Simulation summary

| formula | symmetry | system | functional | nuclear quadrupole splitting of Au [mm/s] | Vzz(Au) [×10²¹ V/m²] | Au-site field-gradient asymmetry parameter |
|---|---|---|---|---|---|---|
| Sr4AuIn | C2/c | 197Au Mössbauer spectrum | r2SCAN | 1.57 | 14.6 | 0.27 |
| KAuSn₃ | I4mm | Au-197 Moessbauer spectrometry | r2SCAN | -0.92 | -8.66 | 0.00 |